Simulation summary

Crystal  Symmetry  Functional  Remark  Mixing energy relative to YScAg4 and YScHg4 in the C2/m structure [meV atom⁻¹]
Hg3AgScY  P1, No. 1  PET-OMat-S (machine-learned potential)  doubtful: the cell and its end members may not have kept one structure  6.048
Y2Sc2Ag3Hg5  P1  PET-OMat-S (machine-learned potential)  doubtful: the cell and its end members may not have kept one structure  0.595